1. CsLiCdO2 (space group P-1): BLYP+D3(BJ) (remark: doubtful: it includes the strain energy of another functional's geometry) E_form -1.66 eV/atom
2. Sr3Ga3Si2SbO14 (space group P321), Pb incorporated on the Ga sublattice, sublattice concentration 1/6: Hartree-Fock net spin magnetisation per cell 1 Bohr magnetons, largest atomic spin magnetic moment 0.354 Bohr magnetons
3. Cs2AuBi (space group Cmcm), Sb incorporated on the Bi sublattice, sublattice concentration 1/8: PBEsol substitutional energy -0.29 eV
4. ScZr4Zn5 (space group P4/mmm), neutral Zn vacancy (site 3 of 3), 40-atom cell, from the pure elements: PBEsol defect formation energy 1.79 eV
5. K2In2I5Br (space group P1): PET-OMAD-S+D3(BJ) (machine-learned potential) transverse elastic wave velocity in the polycrystal 0.993 km/s, Debye temperature ΘD from the average sound velocity 98.97 K
6. HfSiO4 (space group I4_1/amd): HSE06 cell length a 6.559 Å, cell parameter along the c axis 5.947 Å; vs experiment: a = 6.573, c = 5.964 Å (hafnon)
7. MgTiGa2 (space group P4/mmm): HSE06 DOS within ~0.4 eV of EF 0.301 states/eV per atom
8. Cd4HgZnS6 (space group P3m1), neutral missing Cd atom (site 4 of 4), simulation box of 36 atoms: HSE06 (remark: doubtful) net spin magnetisation per cell 0.500 Bohr magnetons, largest atomic spin magnetic moment 0.095 Bohr magnetons
9. SrMoNiP2 (space group I-4m2): BLYP DOS within ~0.2 eV of EF 0.435 states/eV per atom
10. La5Pb3Se (space group P63/mcm), neutral Se-on-Pb antisite, 36-atom cell: HISS DOS within ~0.4 eV of EF 0.574 states/eV per atom
11. BaLaNO (space group Pmc21), neutral F interstitial, 32-atom cell, from the pure elements: PBEsol defect formation energy -4.23 eV
12. Ba2NiZn (space group R3m), (11-20) surface, 6.5 Å film: r²SCAN work function Φ 2.46 eV
13. La2Sc4Ge3O2 (space group I4/mmm): MACE-MPA-0 (machine-learned potential) bulk modulus B 67 GPa
14. TaFePt14 (space group P4/mmm): HSE06 largest atomic spin magnetic moment 3.846 Bohr magnetons
15. LaSmN2 (space group P4/mmm): r²SCAN spin polarization near the Fermi level 88.46 %, largest atomic spin magnetic moment 4.948 Bohr magnetons
16. Mn2ZnC (space group P6_3/mmc): MACE-MPA-0 (machine-learned potential) volume per atom 11.0 Å^3/atom
17. Ba3Ga4Si2 (space group C2/m), (110) surface, 8.1 Å film: HSE06 (remark: doubtful: it includes the strain energy of another functional's geometry) surface formation energy 0.84 J/m2
18. RbK2PtO4 (space group I-4m2), (100) slab, 15.8 Å thick layer: WC work function Φ 4.30 eV
19. NbMo2Se4Te2, neutral Mo vacancy (next to 6 Se) in a sheet, 27-atom cell, from the pure elements: PET-OMAD-S (machine-learned potential) defect formation energy 4.94 eV
20. La2Rh2In (space group P4/mbm): LDA (remark: doubtful) DOS within ~0.2 eV of EF 0.582 states/eV per atom
21. SrAgBi (space group F-43m), (110) surface, 5.0 Å film: PBEsol ionisation energy 3.10 eV
22. V2WB6 (space group P6/mmm), Mo substituting for V, 1 in 6: PBEsol substitutional energy 1.47 eV
23. Nb5W4 (space group I4/mmm): r²SCAN cell length a 9.730 Å, cell parameter along the c axis 3.223 Å, calculated density 13.06 g/cm^3, average distance from each atom to its closest neighbor 2.771 Å, smallest interatomic separation 2.755 Å
24. WMoSSe3 (space group Pm), two-dimensional crystal, number of layers: 2: PET-OMAD-S+D3(BJ) (machine-learned potential) cleavage energy 0.92 J/m2